Crystal & Space group & System & Functional & Remark & Result \\
\hline
HfNi2As2 & P-3m1 & neutral Hf-on-Ni antisite, 30-atom cell & PBEsol+DMFT & - & largest lasting moment of a d shell in the paramagnet 0.055 μB; largest instantaneous moment of a d shell 0.990 μB \\
InZr2Mg & I4/mmm & (100) face, slab thickness = 10.9 Å & DFT (PBEsol) & - & work function 3.88 eV \\
WTaTi & P3m1 & (11-20) face, slab thickness = 6.8 Å & HSE12s & - & work function 4.78 eV \\
Mo3B2 & P4/mbm & substitutional palladium on the molybdenum site (6-fold site), 1 out of 18 & DFT (r2SCAN) & - & lattice constant a 6.020 Å; lattice constant c 3.145 Å; mean distance from the doped site to its 6 nearest neighbours 2.383 Å; change in volume per atom 0.308 % \\
ordered W0.5Mo0.5Rh & I4/mmm & - & TM & - & density of states within about 0.4 eV of the Fermi level 0.597 states/eV per atom \\
Zn2CdMgSe4 & Cm & substitutional phosphorus on the selenium site (next to 1 Cd, 1 Mg and 2 Zn), 1 out of 16 & hybrid DFT (HSE06) & doubtful: it includes the strain energy of another functional's geometry & substitution energy 2.92 eV \\
Mo2SSeTe2 & C2/m & - & PET-MAD-S 1.6+D3(BJ) (machine-learned potential) & without LO-TO splitting & highest zone-center phonon 370 cm⁻¹ \\
Zn8RhMg3 & Cm & neutral vacancy on the zinc sublattice (site 3 of 4), relative to the pure elements, supercell of 36 atoms & DFT-LDA & doubtful: it includes the strain energy of another functional's geometry & formation energy 1.09 eV \\
V2NbTaO6 & R3 & substitutional tungsten on the vanadium site (site 1 of 2), 1 out of 8 & hybrid DFT (HSE06) & doubtful: it includes the strain energy of another functional's geometry & substitution energy 3.42 eV \\
Pd2ZrLa & P4/mmm & (110) face, slab thickness = 7.1 Å & DFT (r2SCAN) & doubtful & density of states within about 0.2 eV of the Fermi level 0.663 states/eV per atom \\
H4MnAs3NS6 & R3 & C substituting for N, 1 in 4 & optPBE-vdW & - & net spin moment of the cell 19 μB; largest spin moment on one atom 4.244 μB \\
Hg2CdS3 & Cmc2_1 & - & hybrid DFT (HSE06) & - & calculated band gap 1.02 eV \\
Ti2HfSiO8 & Cmm2 & - & DFT-LDA & doubtful: it includes the strain energy of another functional's geometry & formation energy -3.40 eV per atom \\
GaTi2N MAX phase & - & substitutional nickel on the gallium site, 1 out of 8 & DFT (r2SCAN) & - & substitution energy 1.11 eV \\
L12 MnPt3 & Pm-3m & Ir substituting for Pt, 16.7% Ir & DFT (r2SCAN) & - & density of states within about 0.4 eV of the Fermi level 0.726 states/eV per atom; spin polarisation near the Fermi level 28.19 %; net spin moment of the cell 8.492 μB; largest spin moment on one atom 3.925 μB \\
Al6Ga2Co & P-62m & - & DFT (PBEsol) & - & density of states within about 0.2 eV of the Fermi level 0.265 states/eV per atom; shear modulus (Hill average) 47.52 GPa; Young's modulus (Hill average) 121.0 GPa; elastic constant C11 175.7 GPa; elastic constant C12 53.04 GPa; elastic constant C13 62.83 GPa \\